According to DFT (r2SCAN), BaCu2S2 [Fddd] has an average Bader volume per Ba atom of 26.1 Å³, an average Bader volume per Cu atom of 13.4 Å³ and an average Bader volume per S atom of 23.6 Å³. At the r2SCAN+rVV10 level, W3MoTe4Se4 [P3m1] shows an average Bader volume per W atom of 15.3 Å³, an average Bader volume per Mo atom of 15.5 Å³, an average Bader volume per Te atom of 28.6 Å³ and an average Bader volume per Se atom of 25.1 Å³. According to DFT (r2SCAN), MgNi [P6_3/mmc] has an average Bader volume per Mg atom of 6.0 Å³ and an average Bader volume per Ni atom of 22.5 Å³. At the DFT (r2SCAN) level, BaAcBS4 [P2_1/m] shows an average Bader volume per Ba atom of 27.4 Å³, an average Bader volume per Ac atom of 23.4 Å³, an average Bader volume per B atom of 4.0 Å³ and an average Bader volume per S atom of 28.8 Å³. At the r2SCAN+U+rVV10 level, CsNaMnBr4 [P2_1/m] shows an average Bader volume per Cs atom of 39.1 Å³, an average Bader volume per Na atom of 10.5 Å³, an average Bader volume per Mn atom of 14.4 Å³ and an average Bader volume per Br atom of 42.4 Å³. At the r2SCAN+rVV10 level, C6H8K2O8 [P2_1/c] shows an average Bader volume per K atom of 19.2 Å³, an average Bader volume per H atom of 3.7 Å³, an average Bader volume per C atom of 5.4 Å³ and an average Bader volume per O atom of 15.5 Å³. According to DFT (r2SCAN), Mg2Pd7Sb2 [Imm2] has an average Bader volume per Mg atom of 5.6 Å³, an average Bader volume per Pd atom of 19.5 Å³ and an average Bader volume per Sb atom of 18.2 Å³. According to r2SCAN+rVV10, C12H8N2O5 [C2/c] has an average Bader volume per C atom of 10.3 Å³, an average Bader volume per H atom of 5.6 Å³, an average Bader volume per O atom of 16.2 Å³ and an average Bader volume per N atom of 7.2 Å³.